Calculated properties

1. potassium fluorochromate (P1): DD-r²SCANH excess of the least direct gap over the band gap by DD-r2SCANH 0.00 eV
2. SiS2 (P21/c): DD-r²SCANH excess of the least direct gap over the band gap by DD-r2SCANH 0.22 eV
3. Cu2Mg7Zn19Te27 (Imm2): DD-r²SCANH with spin-orbit coupling excess of the least direct gap over the band gap by DD-r2SCANH 0.00 eV
4. Mg₇Zn₃O₁₀ (Pmmn): DD-r²SCANH with spin-orbit coupling excess of the least direct gap over the band gap by DD-r2SCANH 0.11 eV
5. RuTeS (P21/c): DD-r²SCANH with spin-orbit coupling excess of the least direct gap over the band gap by DD-r2SCANH 0.30 eV
6. Ag2MoO4 (Fd-3m): DD-r²SCANH with spin-orbit coupling excess of the least direct gap over the band gap by DD-r2SCANH 0.00 eV
7. Tl2CuVSe4 (Fddd): DD-r²SCANH with spin-orbit coupling excess of the least direct gap over the band gap by DD-r2SCANH 0.15 eV
8. Lu₂O₂(CN₂) (P3̄m1): DD-r²SCANH with spin-orbit coupling excess of the least direct gap over the band gap by DD-r2SCANH 0.00 eV
9. tetragonal strontium titanate (I4/mcm): DD-r²SCANH with spin-orbit coupling excess of the least direct gap over the band gap by DD-r2SCANH 0.00 eV
10. MgCd2ZnS4 (I-4): DD-r²SCANH with spin-orbit coupling excess of the least direct gap over the band gap by DD-r2SCANH 0.00 eV
11. K2Si4O9 (P63/m): DD-r²SCANH excess of the least direct gap over the band gap by DD-r2SCANH 0.38 eV
12. LiCa₂AlAs₂Se (P2/m): DD-r²SCANH with spin-orbit coupling excess of the least direct gap over the band gap by DD-r2SCANH 0.00 eV
13. K₂₇Li₅Si₃₂ (P1): DD-r²SCANH excess of the least direct gap over the band gap by DD-r2SCANH 0.05 eV
14. GaAl₆Sb₇ (P6₃): DD-r²SCANH with spin-orbit coupling excess of the least direct gap over the band gap by DD-r2SCANH 0.00 eV
15. Cs₄TeO₅ (I4): DD-r²SCANH with spin-orbit coupling excess of the least direct gap over the band gap by DD-r2SCANH 0.00 eV
16. ZnGa₄As₄Te (I4̄): DD-r²SCANH with spin-orbit coupling excess of the least direct gap over the band gap by DD-r2SCANH 0.00 eV
17. Bi₃ScS₆ (P2₁/c): DD-r²SCANH with spin-orbit coupling excess of the least direct gap over the band gap by DD-r2SCANH 0.20 eV
18. Li₃SbAs₂O₉ (P3̄): DD-r²SCANH with spin-orbit coupling excess of the least direct gap over the band gap by DD-r2SCANH 0.11 eV
19. InGaS₂ (Pmn2₁): DD-r²SCANH with spin-orbit coupling excess of the least direct gap over the band gap by DD-r2SCANH 0.03 eV
20. gallium(III) sulfide (Cmc2₁): DD-r²SCANH with spin-orbit coupling excess of the least direct gap over the band gap by DD-r2SCANH 0.00 eV
21. BaYCuS3 (Cmcm): DD-r²SCANH with spin-orbit coupling excess of the least direct gap over the band gap by DD-r2SCANH 0.23 eV
22. Al2WO6 (Pnma): DD-r²SCANH with spin-orbit coupling excess of the least direct gap over the band gap by DD-r2SCANH 0.00 eV
23. InAlCl₄ (P2₁/c): DD-r²SCANH with spin-orbit coupling excess of the least direct gap over the band gap by DD-r2SCANH 0.05 eV
24. SrCaBN₂H (Pnma): DD-r²SCANH with spin-orbit coupling excess of the least direct gap over the band gap by DD-r2SCANH 0.21 eV